| Formula | Symmetry | Theory | Vibrational free energy (298 K) [meV/atom] |
|---|---|---|---|
| YCuZrS4 | Imma | r²SCAN | -9 |